First-principles data

| compound | symmetry | method | remark | result |
|---|---|---|---|---|
| GaB2N2Sb | #156 | PET-OMat-S (machine-learned potential) | - | second-order elastic constant C11 -141.3 GPa; second-order elastic constant C12 434.5 GPa; second-order elastic constant C13 90.06 GPa; second-order elastic constant C33 322.3 GPa; second-order elastic constant C44 69.71 GPa |
| Ca2NdIn | #225 | MACE-MPA-0 (machine-learned potential) | - | second-order elastic constant C11 23.82 GPa; second-order elastic constant C12 28.74 GPa; second-order elastic constant C44 19.13 GPa |
| InGaNAs | #160 | PET-OMat-S (machine-learned potential) | - | second-order elastic constant C11 45.90 GPa; second-order elastic constant C12 153.5 GPa; second-order elastic constant C13 78.84 GPa; second-order elastic constant C33 115.4 GPa; second-order elastic constant C44 42.83 GPa |
| AlB2-type calcium disilicide | - | PET-OMAD-S (machine-learned potential) | - | second-order elastic constant C11 96.70 GPa; second-order elastic constant C12 98.94 GPa; second-order elastic constant C13 21.77 GPa; second-order elastic constant C33 96.99 GPa; second-order elastic constant C44 37.55 GPa |
| Rb2AgI3 | P-3m1 | GGA-PBEsol | - | second-order elastic constant C11 17.96 GPa; second-order elastic constant C12 21.06 GPa; second-order elastic constant C13 15.14 GPa; second-order elastic constant C33 29.16 GPa; second-order elastic constant C44 10.62 GPa |
| LiAuGa2 | #225 | SevenNet-0 (machine-learned potential) | - | second-order elastic constant C11 54.24 GPa; second-order elastic constant C12 59.87 GPa; second-order elastic constant C44 10.71 GPa |
| ScBN2 | #187 | rVV10 | doubtful: the cell is unstable against strain in DFT | second-order elastic constant C11 -1515 GPa; second-order elastic constant C12 2009 GPa; second-order elastic constant C13 44.57 GPa; second-order elastic constant C33 111.1 GPa; second-order elastic constant C44 52.63 GPa |
| ordered Ca0.5Sr0.5O | #123 | PET-OMat-S (machine-learned potential) | doubtful: the cell is unstable against strain in DFT | second-order elastic constant C11 224.0 GPa; second-order elastic constant C12 90.48 GPa; second-order elastic constant C13 -24.58 GPa; second-order elastic constant C33 121.4 GPa; second-order elastic constant C44 -26.47 GPa |
| TaCu | #166 | EAM (force field) | - | second-order elastic constant C11 220.9 GPa; second-order elastic constant C12 108.4 GPa; second-order elastic constant C13 48.69 GPa; second-order elastic constant C33 220.2 GPa; second-order elastic constant C44 23.12 GPa |
| face-centered cubic molybdenum | - | GGA-PBE | doubtful: the cell is unstable against strain in DFT | second-order elastic constant C11 114.3 GPa; second-order elastic constant C12 310.4 GPa; second-order elastic constant C44 -21.86 GPa |
| cubic vanadium monocarbide | - | CHGNet 0.3.0 (machine-learned potential) | - | second-order elastic constant C11 247.2 GPa; second-order elastic constant C12 294.9 GPa; second-order elastic constant C44 36.79 GPa |
| CuPSe2 | R3m | SevenNet-0 (machine-learned potential) | - | second-order elastic constant C11 40.58 GPa; second-order elastic constant C12 71.36 GPa; second-order elastic constant C13 38.42 GPa; second-order elastic constant C33 51.19 GPa; second-order elastic constant C44 -14.00 GPa |